{"formula": "Hf₂S₁₀Ti₂Zr", "case": "sheet, +1% in-plane uniaxial strain perpendicular to the shortest lattice vector", "xc": "revPBE", "theoretical VBM–CBM gap [eV]": 0.65}